First-principles data

At the r2SCAN+rVV10 level, methoxo(methyl)bis(methylcyclopentadienyl)hafnium adsorbed on amorphous Al₂O₃ film surface with an areal OH density of 7.2/nm² (2.22 nm² cell) (remark: includes a rearrangement of the surface; one patch of a glass that a learned potential made; the slab has a lower form) shows a shortest distance from the molecule's O to the surface's Al of 1.86 Å, a shortest distance from the molecule's Hf to the surface's O of 2.15 Å, an elongation of the molecule's most stretched Hf-O bond on adsorption of 19 % and a net Bader charge of the adsorbed molecule of -0.09 e.